With transition-state theory on r²SCAN+rVV10, we obtain for one NH3 molecule in Si-rich a-SiN:H with 13 at.% H (Si52N56H16 model) (at one cell's bottleneck, centred 1.57 Å from the nearest atom of the undisturbed glass, closest contact H to H 1.31 Å) (remark: not checked against measurements; the glass is a bond-switching model; bonds of the glass change; for the intact gas, which may also react with the glass; the gas only turns or shifts at the saddle; a lower path may be missing; uncertain by an order of magnitude or more; a real film may be far more permeable) a log₁₀[P/(mol m⁻¹ s⁻¹ Pa⁻¹)] (that cell, dilute gas, 200 °C) of -51.8 and a log₁₀[P/(mol m⁻¹ s⁻¹ Pa⁻¹)] (that cell, dilute gas, 400 °C) of -41.3. With transition-state theory on r²SCAN+rVV10, we obtain for one NO molecule in amorphous SiO2 (low density) (at one cell's bottleneck, centred 3.44 Å from the nearest atom of the undisturbed glass, closest contact O to O 3.07 Å) (remark: not checked against measurements; the glass is a bond-switching model; the search can miss sites where the gas takes an electron or reacts; what the saddle joins is unconfirmed; the top is approximate, as no saddle converged; uncertain by an order of magnitude or more; a real film may be far more permeable) a log₁₀[P/(mol m⁻¹ s⁻¹ Pa⁻¹)] (that cell, dilute gas, 25 °C) of -10.7, a log₁₀[P/(mol m⁻¹ s⁻¹ Pa⁻¹)] (that cell, dilute gas, 200 °C) of -11.6, a log₁₀[P/(mol m⁻¹ s⁻¹ Pa⁻¹)] (that cell, dilute gas, 400 °C) of -12.0 and a log₁₀[P/(mol m⁻¹ s⁻¹ Pa⁻¹)] (that cell, dilute gas, 900 °C) of -12.2. With transition-state theory on r²SCAN+rVV10, we obtain for one Ar atom in Zr2Al2O7 in non-crystalline form (at one cell's bottleneck, in a ring of 1 Al, 4 Zr and 5 O atoms, centred 1.73 Å from the nearest atom of the undisturbed glass, closest contact Ar to O 2.38 Å) (remark: not checked against measurements; a learned potential made the glass; bonds of the glass change; a lower path may be missing; uncertain by an order of magnitude or more; a real film may be far more permeable) a log₁₀[P/(mol m⁻¹ s⁻¹ Pa⁻¹)] (that cell, dilute gas, 25 °C) of -103.3, a log₁₀[P/(mol m⁻¹ s⁻¹ Pa⁻¹)] (that cell, dilute gas, 200 °C) of -70.4 and a log₁₀[P/(mol m⁻¹ s⁻¹ Pa⁻¹)] (that cell, dilute gas, 400 °C) of -53.8. With transition-state theory on r²SCAN+rVV10, we obtain for one H2O molecule in TiSi2O6 in non-crystalline form (at one cell's bottleneck, in a ring of 4 Ti, 6 Si and 10 O atoms, centred 2.05 Å from the nearest atom of the undisturbed glass, closest contact H to O 1.82 Å) (remark: not checked against measurements; a learned potential made the glass; a lower path may be missing; uncertain by an order of magnitude or more; a real film may be far more permeable) a log₁₀[P/(mol m⁻¹ s⁻¹ Pa⁻¹)] (that cell, dilute gas, 200 °C) of -17.2, a log₁₀[P/(mol m⁻¹ s⁻¹ Pa⁻¹)] (that cell, dilute gas, 400 °C) of -16.8 and a log₁₀[P/(mol m⁻¹ s⁻¹ Pa⁻¹)] (that cell, dilute gas, 900 °C) of -16.2. Calculations on one NH3 molecule in GeSe2 in non-crystalline form (at one cell's bottleneck, centred 2.15 Å from the nearest atom of the undisturbed glass, closest contact H to Se 2.62 Å) with transition-state theory on r²SCAN+rVV10 (remark: not checked against measurements; a learned potential made the glass; may hold only below about 10^2 Pa; one of the path's saddles is unconfirmed, so the barrier may be too low; a lower path may be missing; uncertain by an order of magnitude or more; a real film may be far more permeable) yield a log₁₀[P/(mol m⁻¹ s⁻¹ Pa⁻¹)] (that cell, dilute gas, 25 °C) of -20.3. Calculations on one triplet O2 molecule in Y2Si2O7 in non-crystalline form with transition-state theory on r²SCAN+rVV10 (remark: not checked against measurements; a learned potential made the glass; the search can miss sites where the gas takes an electron or reacts; uncertain by an order of magnitude or more; a real film may be far more permeable; in some cells a lower path may be missing, or what the saddle joins is unconfirmed, or the barrier is only a lower bound for its path, or the gas is partly an ion, which semilocal DFT favours, or some of the gas's spin passes to the glass, or one of the path's saddles is unconfirmed, so the barrier may be too low, or the top is approximate, as no saddle converged) yield a 5-cell median of log₁₀ permeability at 25 °C in the dilute limit, with permeability in mol·m/(m²·s·Pa) of -61.9, a 5-cell median of log₁₀ permeability at 200 °C in the dilute limit, with permeability in mol·m/(m²·s·Pa) of -44.8, a 5-cell median of log₁₀ permeability at 400 °C in the dilute limit, with permeability in mol·m/(m²·s·Pa) of -36.1 and a 5-cell median of log₁₀ permeability at 900 °C in the dilute limit, with permeability in mol·m/(m²·s·Pa) of -27.2. Calculations on one N2 molecule in amorphous GeSe with transition-state theory on rev-vdW-DF2 on r²SCAN+rVV10 geometries (remark: not checked against measurements; a learned potential made the glass; uncertain by an order of magnitude or more; a real film may be far more permeable; in some cells a lower path may be missing, or the top is approximate, as no saddle converged, or the barrier is only a lower bound for its path) yield a 5-cell median of log₁₀ permeability at 25 °C in the dilute limit, with permeability in mol·m/(m²·s·Pa) of -39.3, a 5-cell median of log₁₀ permeability at 200 °C in the dilute limit, with permeability in mol·m/(m²·s·Pa) of -30.3 and a 5-cell median of log₁₀ permeability at 400 °C in the dilute limit, with permeability in mol·m/(m²·s·Pa) of -25.7. With transition-state theory on PBE0-D3(BJ) on r²SCAN+rVV10 geometries, we obtain for one Ar atom in Ta3N5 in non-crystalline form (remark: not checked against measurements; a learned potential made the glass; uncertain by an order of magnitude or more; a real film may be far more permeable; in some cells a lower path may be missing, or what the saddle joins is unconfirmed, or the barrier is only a lower bound for its path) a 5-cell median of log₁₀ permeability at 25 °C in the dilute limit, with permeability in mol·m/(m²·s·Pa) of -108.1, a 5-cell median of log₁₀ permeability at 200 °C in the dilute limit, with permeability in mol·m/(m²·s·Pa) of -73.5 and a 5-cell median of log₁₀ permeability at 400 °C in the dilute limit, with permeability in mol·m/(m²·s·Pa) of -55.9. Calculations on one Ne atom in Al2SiO5 in non-crystalline form with transition-state theory on r²SCAN on r²SCAN+rVV10 geometries (remark: not checked against measurements; a learned potential made the glass; uncertain by an order of magnitude or more; a real film may be far more permeable) yield a 5-cell median of log₁₀ permeability at 25 °C in the dilute limit, with permeability in mol·m/(m²·s·Pa) of -43.8, a 5-cell median of log₁₀ permeability at 200 °C in the dilute limit, with permeability in mol·m/(m²·s·Pa) of -32.8, a 5-cell median of log₁₀ permeability at 400 °C in the dilute limit, with permeability in mol·m/(m²·s·Pa) of -27.2 and a 5-cell median of log₁₀ permeability at 900 °C in the dilute limit, with permeability in mol·m/(m²·s·Pa) of -21.6. Calculations on one triplet O2 molecule in ZrO2 in non-crystalline form (at one cell's bottleneck, in a ring of 5 Zr and 5 O atoms, centred 1.09 Å from the nearest atom of the undisturbed glass, closest contact O to O 2.15 Å) with transition-state theory on r²SCAN+rVV10 (remark: not checked against measurements; a learned potential made the glass; bonds of the glass change; the search can miss sites where the gas takes an electron or reacts; for the intact gas, which may also react with the glass; the gas is partly an ion, which semilocal DFT favours; some of the gas's spin passes to the glass; one of the path's saddles is unconfirmed, so the barrier may be too low; a lower path may be missing; uncertain by an order of magnitude or more; a real film may be far more permeable) yield a log₁₀[P/(mol m⁻¹ s⁻¹ Pa⁻¹)] (that cell, dilute gas, 25 °C) of -102.4, a log₁₀[P/(mol m⁻¹ s⁻¹ Pa⁻¹)] (that cell, dilute gas, 200 °C) of -70.4 and a log₁₀[P/(mol m⁻¹ s⁻¹ Pa⁻¹)] (that cell, dilute gas, 400 °C) of -54.2. Calculations on one CO2 molecule in B-doped silica glass with B/Si = 4/15 (simulated as Si30B8O72) (at one cell's bottleneck, in a ring of 8 Si, 2 B and 10 O atoms, centred 1.78 Å from the nearest atom of the undisturbed glass, closest contact C to O 2.39 Å) with transition-state theory on r²SCAN+rVV10 (remark: not checked against measurements; the glass is a bond-switching model; may hold only below about 10^4 Pa; uncertain by an order of magnitude or more; a real film may be far more permeable) yield a log₁₀[P/(mol m⁻¹ s⁻¹ Pa⁻¹)] (that cell, dilute gas, 25 °C) of -32.0. With transition-state theory on r²SCAN+rVV10, we obtain for one Ar atom in GeO2 in non-crystalline form (remark: not checked against measurements; a learned potential made the glass; uncertain by an order of magnitude or more; a real film may be far more permeable) a 5-cell median of log₁₀ permeability at 25 °C in the dilute limit, with permeability in mol·m/(m²·s·Pa) of -30.3, a 5-cell median of log₁₀ permeability at 200 °C in the dilute limit, with permeability in mol·m/(m²·s·Pa) of -24.3 and a 5-cell median of log₁₀ permeability at 400 °C in the dilute limit, with permeability in mol·m/(m²·s·Pa) of -21.3. Calculations on one CO2 molecule in amorphous GeS2 with transition-state theory on r²SCAN on r²SCAN+rVV10 geometries (remark: not checked against measurements; a learned potential made the glass; uncertain by an order of magnitude or more; a real film may be far more permeable; in some cells the barrier is only a lower bound for its path) yield a 5-cell median of log₁₀ permeability at 200 °C in the dilute limit, with permeability in mol·m/(m²·s·Pa) of -22.3 and a 5-cell median of log₁₀ permeability at 400 °C in the dilute limit, with permeability in mol·m/(m²·s·Pa) of -20.2. Calculations on one Ar atom in InGaZnO4 in non-crystalline form (at one cell's bottleneck, in a ring of 1 Ga, 2 In, 2 Zn and 5 O atoms, centred 1.79 Å from the nearest atom of the undisturbed glass, closest contact Ar to In 2.54 Å) with transition-state theory on r²SCAN+rVV10 (remark: not checked against measurements; a learned potential made the glass; bonds of the glass change; one of the path's saddles is unconfirmed, so the barrier may be too low; a lower path may be missing; uncertain by an order of magnitude or more; a real film may be far more permeable) yield a log₁₀[P/(mol m⁻¹ s⁻¹ Pa⁻¹)] (that cell, dilute gas, 25 °C) of -84.1, a log₁₀[P/(mol m⁻¹ s⁻¹ Pa⁻¹)] (that cell, dilute gas, 200 °C) of -58.3 and a log₁₀[P/(mol m⁻¹ s⁻¹ Pa⁻¹)] (that cell, dilute gas, 400 °C) of -45.2. With transition-state theory on r²SCAN+rVV10, we obtain for one NH3 molecule in As2Se3 in non-crystalline form (at one cell's bottleneck, centred 2.09 Å from the nearest atom of the undisturbed glass, closest contact N to As 2.48 Å) (remark: not checked against measurements; a learned potential made the glass; a lower path may be missing; uncertain by an order of magnitude or more; a real film may be far more permeable) a log₁₀[P/(mol m⁻¹ s⁻¹ Pa⁻¹)] (that cell, dilute gas, 200 °C) of -17.6 and a log₁₀[P/(mol m⁻¹ s⁻¹ Pa⁻¹)] (that cell, dilute gas, 400 °C) of -16.9. Calculations on one H2O molecule in ZnSnO3 in non-crystalline form with transition-state theory on r²SCAN on r²SCAN+rVV10 geometries (remark: not checked against measurements; a learned potential made the glass; for the intact gas, which may also react with the glass; may be too low, as a cell with no path isn't counted; uncertain by an order of magnitude or more; a real film may be far more permeable) yield a log10 of the molar gas permeability in mol·m⁻¹·s⁻¹·Pa⁻¹ at 200 °C for dilute gas, median from one cell of -46.8 and a log10 of the molar gas permeability in mol·m⁻¹·s⁻¹·Pa⁻¹ at 400 °C for dilute gas, median from one cell of -37.8.